transition-state theory on r²SCAN+rVV10 predicts that one Ar atom in SiO2 in non-crystalline form (at the bottleneck of one simulation cell, within a ring of 9 Si and 9 O, centered 2.57 Å from the nearest atom of the unperturbed glass, shortest contact Ar···O 2.78 Å) (remark: not checked against measurements; a learned potential made the glass; uncertain by an order of magnitude or more) has a log10 of the permeability in mol/(m s Pa) (that cell's, dilute gas, 25 °C) of -16.6, a log10 of the permeability in mol/(m s Pa) (that cell's, dilute gas, 200 °C) of -15.5, a log10 of the permeability in mol/(m s Pa) (that cell's, dilute gas, 400 °C) of -14.9 and a log10 of the permeability in mol/(m s Pa) (that cell's, dilute gas, 900 °C) of -14.3. transition-state theory on PBE0-D3(BJ) on r²SCAN+rVV10 geometries predicts that one HF molecule in carbon-doped oxide (SiCOH) with two CH3 for every three Si (amorphous Si27C18O45H54 model) (remark: not checked against measurements; the glass is a bond-switching model; uncertain by an order of magnitude or more; a real film may be far more permeable; in some cells what the saddle joins is unconfirmed, or a lower path may be missing, or the top is approximate, as no saddle converged, or the gas only turns or shifts at the saddle, or one of the path's saddles is unconfirmed, so the barrier may be too low) has a log10 of the permeability in mol/(m s Pa) (dilute gas, 200 °C, median over 5 cells) of -12.1 and a log10 of the permeability in mol/(m s Pa) (dilute gas, 400 °C, median over 5 cells) of -12.3.